Simulation summary

GGA-PBE run on InGa4P5 [Imm2], +1.5% uniaxial strain along [100] finished: cell volume per atom = 22.1 A^3/atom
PBEsol+D3 run on monoclinic GaAlP₂ [Cm] finished: cell volume per atom = 20.3 A^3/atom